formula  symmetry  method  atomic volume [Å³ per atom]
Sc2VTe5  Pc  r2SCAN+rVV10  28